DFT results

Q: What does HSE06-D3(BJ)//r²SCAN+rVV10 with a CCSD(T) cluster correction give for the etch step (*O)3SiF + PF3(g) → (*O)2SiF2 + *OPF2 (PF3 breaking the Si-O back bond) on a-SiO2 with 4.1 surface OH sites per nm² (site: Si, initial bonds: F 1.58 Å, O 1.60 Å, O 1.61 Å, O 1.63 Å, bond broken: 1.63 Å, cell area: 1.45 nm²) (remark: not checked against measurements; one patch of a glass that a learned potential made; one site of one small amorphous model; the reference surface relaxed to a lower form; the surface is metastable, as it has a lower form)?
A: The binding energy of the reactant to the surface (negative if bound) is -0.43 eV and the reaction energy from separated reactants to product is -1.30 eV.

Task: estimate the LAK on r²SCAN geometries result for an O atom (bonded to 2 In and 2 Zn; 3.53 Å from the defect) at an O vacancy (charge 0; the missing O was bonded to 2 In, 1 Ga and 1 Zn; nearest metals Ga at 1.4 Å, In at 2.0 Å, Zn at 2.5 Å, In at 2.7 Å and Zn at 3.2 Å) in amorphous form of InGaZnO4 (remark: such values missed their lab check; a learned potential made the glass).
Answer: electric quadrupole coupling constant C_Q of the O-17 nucleus -3.16 MHz

Task: estimate the r2SCAN result for a Ta interstitial defect in m-HfO2 (spin state with total moment 1 μB for defect charge +2 and 0 μB for defect charge +1) (remark: the host also self-traps holes; such values missed their lab check).
Answer: 0 K emission peak width (FWHM) for capture of a VBM hole by the +1 charge state 0.44 eV

Q: What does harmonic transition-state theory on RPBE//rev-vdW-DF2 give for ZnF2* → ZnF* + F* on Ru(0001) (remark: no saddle was found on the path)?
A: The log10(k1/s⁻¹), forward step, T = 200 °C is 13.0, the log10(k1/s⁻¹), forward step, T = 300 °C is 13.1, the log10(k1/s⁻¹), forward step, T = 400 °C is 13.1, the log10 of the reverse reaction rate per site in s⁻¹ at unit coverages and 300 °C is 9.8 and the common logarithm of the reaction probability per molecule striking the surface from the gas at 300 °C is 0.0.

Task: estimate the HSE06 result for the Mg-vacancy pair (Mg_{Al}–V_{O}) in alpha-Al2O3 [#167] (charge 0, spin 1/2, about C1 symmetry, nucleus: Mg with 5 O at 1.94 to 2.08 Å, part of the defect, 3.28 Å from the atom with the most spin).
Answer: magnesium-25 quadrupole coupling constant eQV_zz/h 13.1 MHz, asymmetry parameter of the electric-field-gradient (EFG) tensor 0.31, Voronoi spin population of the atom 0.176 electrons, integrated s spin density inside the atomic PAW sphere 0.009 electrons, net p-electron spin within the atom's projector augmented-wave sphere 0.012 electrons and integrated d spin density inside the atomic PAW sphere 0.004 electrons